* Ge2SeS3 (No. 8): B3LYP (remark: doubtful: it includes the strain energy of another functional's geometry) alloy formation enthalpy from the Ibam parent compounds GeSe2 and GeS2 0.474 meV atom⁻¹